Crystal  Functional  Remark  Reaction energy (each species adsorbed separately) [eV]
*CH3CHC → *CH2CHC + *H over Mo(110)  RPBE//rev-vdW-DF2  not checked against measurements  -0.35
the reaction RuO(CH3)F3* → RuOF3* + CH3* on Ru(0001)  rev-vdW-DF2  this method puts whole depositions too far uphill  -0.49